Computed values

GLLB-SC run on ScCu2InO4 (P-3m1), uniaxial strain ∥ [1-100]: +2% finished: conduction-band effective mass = 0.52 m0